Simulation summary

Compound; System; Theory; Remark; Result
CO-precovered (7.4 nm⁻²), Al-terminated RuAl(100) with adsorbed Ru(CO)4; 1.07 nm² cell; rev-vdW-DF2; an adsorbed state may be short-lived; "net Bader charge of the adsorbate -1.62 e; adsorbate-induced work function change 0.74 eV; upper end of the adsorbate's harmonic vibrational spectrum 2002 cm^-1"
NiCl adsorbed on Si-terminated NiSi2(111) precovered with 3.5 N(CH3)2 per nm²; 1.15 nm² cell; rev-vdW-DF2; -; "net Bader charge of the adsorbate -0.64 e; adsorbate-induced work function change 0.65 eV; upper end of the adsorbate's harmonic vibrational spectrum 309 cm^-1"
CH3N(CH3)CH2C(CH3)O on Si-precovered (15.3 nm⁻²) Ni-terminated δ-Ni2Si(100), b<a<c; 1.05 nm² cell; rev-vdW-DF2; the surface itself rearranges; "net Bader charge of the adsorbate -1.41 e; adsorbate-induced work function change -0.95 eV; upper end of the adsorbate's harmonic vibrational spectrum 3052 cm^-1"
SiF adsorbed on Si-terminated HfSi(210) (axes b < c < a); -; rev-vdW-DF2; some starts fell apart, so it may be short-lived; "net Bader charge of the adsorbate -0.52 e; adsorbate-induced work function change, one adsorbate per 1.07 nm² 0.22 eV; upper end of the adsorbate's harmonic vibrational spectrum 442 cm^-1"
SiH3 on acac-precovered Mo(110) (2.3 acac/nm²); 1.75 nm² cell, acac: acetylacetonate; rev-vdW-DF2; the layer has a lower arrangement that the search missed; "net Bader charge of the adsorbate -0.59 e; adsorbate-induced work function change -0.03 eV; upper end of the adsorbate's harmonic vibrational spectrum 2054 cm^-1"
aniline adsorbed on GaN(10-10), with one NH2 on each top Ga and one H on each top N; coverage 1.01 per nm², intact; r²SCAN+rVV10; -; "net Bader charge of the adsorbate -0.03 e; adsorbate-induced shift of the vacuum level 0.17 eV"
adsorbed RuO4 on θ-phase TaN(0001) with every next-layer N site taken by NH; coverage 1.12 per nm², intact; r²SCAN+rVV10; "an idealized termination; a bond of the surface opens"; "net Bader charge of the adsorbate -1.78 e; work function shift upon adsorption 2.34 eV; absolute value of the Hirshfeld magnetic moment on the adsorbate 0.80 μ_B"
Ni(CH2CHCH)Cp adsorbed on Al-terminated Ni2Al3(10-11); -; rev-vdW-DF2; some starts fell apart, so it may be short-lived; "net Bader charge of the adsorbate -3.19 e; adsorbate-induced work function change, one adsorbate per 1.21 nm² 0.09 eV; upper end of the adsorbate's harmonic vibrational spectrum 3132 cm^-1"
RuCl4 on Cl-precovered Ru(0001) (5.9 Cl/nm²); 1.02 nm² cell; rev-vdW-DF2; an adsorbed state may be short-lived; "net Bader charge of the adsorbate -0.73 e; adsorbate-induced work function change 0.65 eV; upper end of the adsorbate's harmonic vibrational spectrum 368 cm^-1"
CC(O)CCHO adsorbed on Ir(100); -; rev-vdW-DF2; -; "net Bader charge of the adsorbate -0.94 e; adsorbate-induced work function change, one adsorbate per 1.19 nm² 0.17 eV; upper end of the adsorbate's harmonic vibrational spectrum 3047 cm^-1"
MoO2Cl2 on the bare TiC(100) surface; coverage 0.82 per nm², intact; r²SCAN+rVV10; -; "net Bader charge of the adsorbate -1.06 e; work function shift upon adsorption 0.74 eV"
cyclo-CH2CH2CH2CH2CH adsorbed on Rh(100); -; rev-vdW-DF2; some starts fell apart, so it may be short-lived; "net Bader charge of the adsorbate -0.02 e; adsorbate-induced work function change, one adsorbate per 1.16 nm² -0.73 eV; upper end of the adsorbate's harmonic vibrational spectrum 2995 cm^-1"